Simulation summary

1. wurtzite-phase AlN in which 2.08% of the anions are replaced by carbon and 2.08% by oxygen, monodomain state, Al$_{48}$CN$_{46}$O cell at its equilibrium lattice parameters: HSE06 hybrid DFT (remark: the same calculation in r2SCAN+rVV10 missed its lab check) piezoelectric modulus d$_{33}$ 5.1 pm/V, piezoelectric modulus d$_{31}$ -2.1 pm/V, piezoelectric modulus d$_{15}$ -2.5 pm/V, effective piezoelectric coefficient d33,f of a clamped film along c 3.85 pm/V
2. Al$_{0.75}$Sc$_{0.25}$N (wurtzite), Lu content 2.08% of cation sites, σ = 0, monodomain, single SQS configuration, Al$_{35}$Sc$_{12}$LuN$_{48}$: DFT-LDA (remark: the same calculation in r2SCAN+rVV10 missed its lab check) piezoelectric modulus d$_{33}$ 19.7 pm/V, piezoelectric modulus d$_{31}$ -7.3 pm/V, piezoelectric modulus d$_{15}$ -3.0 pm/V, effective piezoelectric coefficient d33,f of a clamped film along c 10.93 pm/V
3. Pca2₁ ZrO$_2$ with Ge on 12.5% of the cation sites, clustered on neighbouring sites, cell and ions relaxed to zero stress, Zr$_{28}$Ge$_4$O$_{64}$ cell, single-domain state, 1 along the long axis, 3 along P measured from the fluorite phase: r2SCAN meta-GGA (remark: not checked against measurements; uncertain, as one strain is very soft) piezoelectric modulus d$_{33}$ -3.2 pm/V, piezoelectric modulus d$_{31}$ -6.0 pm/V, piezoelectric modulus d$_{32}$ -1.7 pm/V, piezoelectric modulus d$_{15}$ -11.2 pm/V, piezoelectric modulus d$_{24}$ 8.1 pm/V
4. magnesium- and silicon-codoped wurtzite AlN, with 4.17% and 4.17% of cation sites occupied, respectively, σ = 0, monodomain, single SQS configuration, Al$_{44}$Mg$_2$Si$_2$N$_{48}$: DFT (PBEsol) (remark: the same calculation in r2SCAN+rVV10 missed its lab check) piezoelectric modulus d$_{33}$ 6.1 pm/V, piezoelectric modulus d$_{31}$ -2.5 pm/V, piezoelectric modulus d$_{15}$ -3.2 pm/V, effective piezoelectric coefficient d33,f of a clamped film along c 4.53 pm/V
5. vacancy-compensated Mg-doped wurtzite Al$_{0.67}$Sc$_{0.33}$N (Mg on 12.5% of cation sites, vacancies on 4.17% of N sites), σ = 0, monodomain, single SQS configuration, Al$_{26}$Sc$_{16}$Mg$_6$N$_{46}$: HSE06 hybrid DFT (remark: the same calculation in r2SCAN+rVV10 missed its lab check) piezoelectric modulus d$_{33}$ 36.4 pm/V, piezoelectric modulus d$_{31}$ -12.4 pm/V, piezoelectric modulus d$_{15}$ -2.3 pm/V, effective piezoelectric coefficient d33,f of a clamped film along c 17.68 pm/V
6. wurtzite Al$_{0.67}$Sc$_{0.33}$N with 4.17% of the anions replaced by As, σ = 0, monodomain, single SQS configuration, Al$_{32}$Sc$_{16}$N$_{46}$As$_2$: r2SCAN meta-GGA (remark: the same calculation in r2SCAN+rVV10 missed its lab check) piezoelectric modulus d$_{33}$ 12.5 pm/V, piezoelectric modulus d$_{31}$ -4.6 pm/V, piezoelectric modulus d$_{15}$ -2.6 pm/V, effective piezoelectric coefficient d33,f of a clamped film along c 8.08 pm/V
7. GaN (wurtzite), Lu content 8.33% of cation sites, σ = 0, monodomain, single SQS configuration, Ga$_{44}$Lu$_4$N$_{48}$: HSE06 hybrid DFT (remark: the same calculation in r2SCAN+rVV10 missed its lab check) piezoelectric modulus d$_{33}$ 4.3 pm/V, piezoelectric modulus d$_{31}$ -2.0 pm/V, piezoelectric modulus d$_{15}$ -3.1 pm/V, effective piezoelectric coefficient d33,f of a clamped film along c 3.02 pm/V
8. polar orthorhombic (Pca21) Hf0.5Zr0.5O2 with La on 3.12% of the cation sites and Ta on 3.12% of the cation sites, stress-free, one quasi-random Hf15Zr15LaTaO64 cell, single domain, axis 1 the long one and 3 along the polarization as counted from fluorite: r2SCAN meta-GGA (remark: not checked against measurements) piezoelectric modulus d$_{33}$ -2.0 pm/V, piezoelectric modulus d$_{31}$ -5.2 pm/V, piezoelectric modulus d$_{32}$ -1.9 pm/V, piezoelectric modulus d$_{15}$ -4.1 pm/V, piezoelectric modulus d$_{24}$ 7.9 pm/V, effective piezoelectric coefficient d33,f of a clamped film along c -4.01 pm/V
9. polar Pca2₁ ZrO$_2$ containing Er on 12.5% of cation sites together with compensating O-site vacancies on 3.12% of O sites, zero external stress, one Zr$_{28}$Er$_4$O$_{62}$ SQS supercell, one domain, index 1 for the long axis and 3 for the polar axis, pointing along P relative to fluorite: DFT (PBEsol) (remark: not checked against measurements; a more distorted form of the stress-free polar phase is lower) piezoelectric modulus d$_{33}$ -1.9 pm/V, piezoelectric modulus d$_{31}$ 0.8 pm/V, piezoelectric modulus d$_{32}$ -3.0 pm/V, piezoelectric modulus d$_{15}$ 0.1 pm/V, piezoelectric modulus d$_{24}$ 11.8 pm/V, effective piezoelectric coefficient d33,f of a clamped film along c -2.74 pm/V
10. ZnO (wurtzite), Mg content 25% of all cation sites, Mg in alternate (0001) layers only, monodomain state, Zn$_{36}$Mg$_{12}$O$_{48}$ cell at its equilibrium lattice parameters: r2SCAN meta-GGA (remark: the same calculation in r2SCAN+rVV10 missed its lab check) piezoelectric modulus d$_{33}$ 13.1 pm/V, piezoelectric modulus d$_{31}$ -6.1 pm/V, piezoelectric modulus d$_{15}$ -11.3 pm/V, effective piezoelectric coefficient d33,f of a clamped film along c 6.67 pm/V
11. polar Pca2₁ ZrO$_2$ containing Co on 9.38% of cation sites together with compensating O-site vacancies on 4.69% of O sites, zero external stress, one Zr$_{29}$Co$_3$O$_{61}$ SQS supercell, one domain, index 1 for the long axis and 3 for the polar axis, pointing along P relative to fluorite: r²SCAN+rVV10 (remark: not checked against measurements) piezoelectric modulus d$_{33}$ -1.0 pm/V, piezoelectric modulus d$_{31}$ 1.0 pm/V, piezoelectric modulus d$_{32}$ -3.3 pm/V, piezoelectric modulus d$_{15}$ 0.2 pm/V, piezoelectric modulus d$_{24}$ 11.2 pm/V, effective piezoelectric coefficient d33,f of a clamped film along c -2.02 pm/V
12. wurtzite GaN with Sr on 12.5% of the cation sites and Ti on 12.5% of the cation sites, stress-free, one quasi-random Ga36Sr6Ti6N48 cell, single domain: DFT (PBEsol) (remark: the same calculation in r2SCAN+rVV10 missed its lab check) piezoelectric modulus d$_{33}$ 5.0 pm/V, piezoelectric modulus d$_{31}$ -2.1 pm/V, piezoelectric modulus d$_{15}$ -4.3 pm/V, effective piezoelectric coefficient d33,f of a clamped film along c 3.39 pm/V
13. polar Pca2₁ ZrO$_2$ containing Ba on 6.25% of cation sites together with compensating O-site vacancies on 3.12% of O sites, zero external stress, one Zr$_{30}$Ba$_2$O$_{62}$ SQS supercell, one domain, index 1 for the long axis and 3 for the polar axis, pointing along P relative to fluorite: DFT-LDA (remark: not checked against measurements) piezoelectric modulus d$_{33}$ -4.5 pm/V, piezoelectric modulus d$_{31}$ 0.5 pm/V, piezoelectric modulus d$_{32}$ -5.7 pm/V, piezoelectric modulus d$_{15}$ -2.6 pm/V, piezoelectric modulus d$_{24}$ 6.7 pm/V, effective piezoelectric coefficient d33,f of a clamped film along c -6.16 pm/V
14. wurtzite Zn0.67Mg0.33O with Na on 4.17% of the cation sites and compensating vacancies on 2.08% of the O sites, stress-free, one quasi-random Zn30Mg16Na2O47 cell, single domain: r²SCAN+rVV10 (remark: this method missed its lab check) piezoelectric modulus d$_{33}$ 18.8 pm/V, piezoelectric modulus d$_{31}$ -8.2 pm/V, piezoelectric modulus d$_{15}$ -11.4 pm/V, effective piezoelectric coefficient d33,f of a clamped film along c 9.14 pm/V
15. AlN (wurtzite), Fe content 4.17% of cation sites, σ = 0, monodomain, single SQS configuration, Al$_{46}$Fe$_2$N$_{48}$: DFT-LDA (remark: the same calculation in r2SCAN+rVV10 missed its lab check) piezoelectric modulus d$_{33}$ 6.0 pm/V, piezoelectric modulus d$_{31}$ -2.5 pm/V, piezoelectric modulus d$_{15}$ -3.1 pm/V, effective piezoelectric coefficient d33,f of a clamped film along c 4.41 pm/V
16. AlN (wurtzite), Lu content 25% of cation sites, σ = 0, monodomain, single SQS configuration, Al$_{36}$Lu$_{12}$N$_{48}$: HSE06 hybrid DFT (remark: the same calculation in r2SCAN+rVV10 missed its lab check) piezoelectric modulus d$_{33}$ 12.8 pm/V, piezoelectric modulus d$_{31}$ -5.2 pm/V, piezoelectric modulus d$_{15}$ -3.3 pm/V, effective piezoelectric coefficient d33,f of a clamped film along c 7.81 pm/V